Simulation summary

[r2SCANh] Mg2CdZnSe4 in P-4m2, +1% biaxial strain in the (110) plane: calculated band-gap energy = 2.70 eV